Simulation summary

Formula	Symmetry	System	Theory	Remark	Calculated band-gap energy [eV]	experiment
ordered In0.5Ga0.5Te	P-6m2, no. 187	-	LDA+SOC	doubtful: the gap is so narrow that the bands may be crossed or inverted	0.07	-
Ca2HfZrS6	R3	-	B3LYP	-	2.88	-
Tl5CuSe8	P-42m, no. 111	-	PBE	-	0.00	-
rock-salt PbTe	Fm-3m	-	B3LYP	-	1.52	band gap = 0.31 eV (rock salt, 300 K)
SnGe4Te5	I4/mmm	at 6 GPa	PBEsol	-	0.00	-
ordered Mg0.75Zn0.25O	Pm-3m, no. 221	+3.6% shear strain between [001] and [110]	HSE06@PBE	-	3.98	-
InS (indium monosulfide)	-	nanosheet, +1.5% uniaxial strain in its plane, at right angles to a shortest lattice vector, other dimensions held	HSE06@PBE	-	2.27	-
BiGaO3	Imma	-	PBE	-	1.32	-